First-principles data

## the reaction Si2H6* → 2 SiH3* on Ru/Si-terminated CsCl-type RuSi(110) precovered with 6.2 CO per nm², 0.97 nm² cell
r2SCAN+rVV10//rev-vdW-DF2 results
remark: not checked against measurements; an adsorbate has partly split; an adsorbed state may be short-lived; it may split as it lands
reaction energy (each species adsorbed separately): -1.66 eV

## P63mc GaN containing 2.7×10²¹ cm⁻³ of Ca_Ga substitutional defects (6.25% of Ga sites), periodic dopants in charge state q = 0, undoped lattice parameters from r2SCAN, w/o SOC
TASK on r2SCAN geometries results
remark: not checked against measurements; one dopant per cell can't show mixed charge states
number of free carriers per dopant in the host's bands: 0.00

## indium zinc oxide (amorphous, 1 In per 3 Zn), O atom (bonded to 1 In and 3 Zn at 1.98 to 2.13 Å), non-defective cell, melt-quench realization 5
LAK on r2SCAN geometries results
remark: such values missed their lab check; a learned potential made the glass
quadrupole coupling C_Q of ¹⁷O: -3.52 MHz

## the gas-phase oxidative addition Ir(hfac)(CO) + SiH2Cl2 → IrH(SiHCl2)(hfac)(CO), hfac: hexafluoroacetylacetonate
r2SCAN-D4//ωB97X-D3(BJ) results
remark: the same calculation in ωB97M-V missed its lab check on transition metals' reaction enthalpies
reaction enthalpy at 298 K: -277.9 kJ/mol

## ZnInGaO4 (R3m), Na on Zn's site, ordered model, charge -1, no free-carrier scattering, 1e20 defects/cm³
r2SCAN + T-matrix and Boltzmann transport results
remark: this method missed its lab check on dopants that give free carriers; the defect's scattering is probably a little low; the change in the bonds probably reaches beyond the atoms calculated; the real, disordered material conducts heat much less well
mean phonon-defect scattering rate from the force-constant change alone (0.5 THz): 0.014 ns⁻¹
mean phonon-defect scattering rate from the force-constant change alone (1 THz): 0.24 ns⁻¹
mean phonon-defect scattering rate from the force-constant change alone (1.5 THz): 2.1 ns⁻¹

## Pd diffusion along the coincidence interface of Ir(111) with O-terminated α-quartz SiO2(0001), 13:4 coincidence cell, rotation angle 13.9°, SiO2 strained by -0.4% and -0.4%
RPBE results
remark: the same calculation in r2SCAN missed its lab check; an idealized interface
energy of the substitutional Pd above the most stable state of Pd there: 0.07 eV
energy of the pair of substitutional Pd and a vacancy on Ir sites above the most stable state of Pd there: 0.00 eV
energy of the Pd interstitial or interstitialcy above the most stable state of Pd there: 0.64 eV

## clean Ru(0001), band of the C-H stretch of CH3 bonded to Ru and Si (the lower in wavenumber of 2 such; 2 modes per cell) at the reacting site before the step SiMe3* → SiMe2* + Me* (earlier: SiMe3(NMe2) dissociates at its bond to NMe2), A_cell = 1.0 nm²
rev-vdW-DF2 results
remark: such values missed their lab check in r2SCAN+rVV10
harmonic wavenumber (intensity-weighted mean): 2536 cm-1

## the reaction Zr(CH2)(CH3)* → Zr(CH3)* + CH2* on Al-terminated D023-ZrAl3(110)
rev-vdW-DF2 results
remark: this method missed its lab check; the saddle has no imaginary mode on a rigid slab
activation barrier from the adsorbed reactant: 0.89 eV